1. a-InGaZnO4 at a low density of 5.24 g/cm³, O atom (bonded to 4 In; to 3 In without the defect; 3.18 Å from the defect) at an O vacancy (charge 0; the missing O was bonded to 1 In, 1 Ga and 1 Zn; nearest metals Zn at 1.6 Å, Ga at 1.8 Å, In at 2.5 Å, Zn at 2.6 Å and In at 3.1 Å): r²SCAN (remark: not checked against measurements; a learned potential made the glass; with the core hole its sign may differ) initial-state O 1s binding-energy shift (relative to its element's mean in the defect-free film) 0.22 eV, initial-state O 1s binding-energy shift (relative to the same atom without the defect) 0.41 eV